First-principles data

## SrCd$_{2}$As$_{2}$ (P$\bar{3}$m1, trigonal)
r²SCAN results
remark: without LO-TO splitting
highest-frequency Γ mode without LO–TO splitting: 165 cm^-1

## CsK$_{2}$BiF$_{6}$ (Pmmm, orthorhombic)
HSE06 results
remark: without LO-TO splitting
highest-frequency Γ mode without LO–TO splitting: 373 cm^-1

## PbBeF4 (Pnma)
r²SCAN results
remark: without LO-TO splitting
highest-frequency Γ mode without LO–TO splitting: 922 cm^-1

## Na$_{3}$TaSe$_{4}$ (I$\bar{4}$3m, cubic)
r²SCAN results
remark: without LO-TO splitting
highest-frequency Γ mode without LO–TO splitting: 268 cm^-1

## NaBF$_{4}$ (Pnma, orthorhombic)
r²SCAN results
remark: without LO-TO splitting
highest-frequency Γ mode without LO–TO splitting: 1160 cm^-1

## PdHfTe$_{2}$ (P3m1, trigonal)
r2SCAN+rVV10 results
remark: without LO-TO splitting
highest-frequency Γ mode without LO–TO splitting: 191 cm^-1

## AgScS$_{2}$ (Fd$\bar{3}$m, cubic)
r2SCAN+rVV10 results
remark: without LO-TO splitting
highest-frequency Γ mode without LO–TO splitting: 314 cm^-1

## K2SeS2 (Cmc21)
r2SCAN+rVV10 results
remark: without LO-TO splitting
highest-frequency Γ mode without LO–TO splitting: 375 cm^-1

## NaAlF4 (C2)
PBEsol results
remark: without LO-TO splitting
highest-frequency Γ mode without LO–TO splitting: 676 cm^-1

## Na$_{3}$SbSeS$_{3}$ (R3m, rhombohedral)
r²SCAN results
remark: without LO-TO splitting
highest-frequency Γ mode without LO–TO splitting: 380 cm^-1

## K2HfF6 (C2/c)
r²SCAN results
remark: without LO-TO splitting
highest-frequency Γ mode without LO–TO splitting: 548 cm^-1

## RbHgScSe$_{3}$ (Cmcm, orthorhombic)
r2SCAN+rVV10 results
remark: without LO-TO splitting
highest-frequency Γ mode without LO–TO splitting: 247 cm^-1